Task: estimate the r²SCAN+rVV10 result for a surface O atom (bonded to 2 Al; 3.7 Å below the adsorbate-free surface's top heavy atom) beside reacted H2O (split into OH (on Al) and H (on O)) on Al2O3 (amorphous, bare surface) (adsorbate coverage of 0.90 per nm²) (remark: one small patch, and a learned potential made the glass; other products may be lower).
Answer: minimum O–Al bond length 1.69 Å and longest O–Al bond length 1.70 Å